Simulation summary

With r2SCAN meta-GGA, we obtain for GaAl2C (R-3m) a spin polarisation of the current, negative for the minority spin of 0.00 %, a lowest plasma frequency of any direction of 1.23 eV, a highest plasma frequency of any direction of 6.12 eV, a resistivity times mean free path of 23.1 10⁻¹⁶ Ω m², a resistivity times mean free path, along the best axis of 15.7 10⁻¹⁶ Ω m² and a resistivity times mean free path, along the worst axis of 350.2 10⁻¹⁶ Ω m².
With r²SCAN+U, we obtain for Ba7PbMn6O20 (Cm) a bulk modulus of 101 GPa.